Computed values

According to r2SCAN+rVV10, LuPtBi in P42/mmc has a calculated energy band gap of 0.00 eV.
According to HSE06@PBE, Cd6S2Se3Te in P31m, No. 157 (+1.2% [0001] uniaxial strain) has a calculated energy band gap of 1.61 eV.
According to GW (G0W0 from PBE), alpha-quartz O2Si ((0001) in-plane biaxial strain of +1.6%) has a calculated energy band gap of 8.64 eV. Experiment gives unstrained O2Si (quartz, P3121) a band gap of 9.0 eV (approximate).
According to DFT (PBEsol), Hg5S7SeZn3 in P3m1, No. 156 has a calculated energy band gap of 0.00 eV.
At the r2SCAN meta-GGA level, MnS in P63/mmc, No. 194 (external pressure of 10 GPa) shows a calculated energy band gap of 0.00 eV.
According to revPBE, BaCaO6Sn2 in Pm, No. 6 has a calculated energy band gap of 0.96 eV.
According to DFT-LDA, Re2Cr in P-3m1 (-1.2% biaxial strain in the (10-10) plane) has a calculated energy band gap of 0.00 eV.
At the DFT (PBE) level, ordered TaGe0.5Sn0.5 in P3m1, No. 156 shows a calculated energy band gap of 0.00 eV.